Calculated properties

Task: estimate the r²SCAN+rVV10 result for RuSbTe4 [P2/m, #10].
Answer: magnetization M 0.00 Bohr magnetons per atom

Task: estimate the r2SCAN meta-GGA result for barium titanium oxide (BaTiO) [P2, #3] (remark: the magnetic order is undecided).
Answer: magnetization M 0.04 Bohr magnetons per atom